Calculated properties

| compound | space group | functional | result |
|---|---|---|---|
| Ag2Cu2F7 | C2/m | HSE06 | max. abs. magnetic moment per Cu atom (within atomic spheres) 0.79 μ_B; max. abs. magnetic moment per Ag atom (within atomic spheres) 0.32 μ_B |
| KCeIn2Br6 | R3 | HSE06 | max. abs. magnetic moment per Ce atom (within atomic spheres) 0.99 μ_B |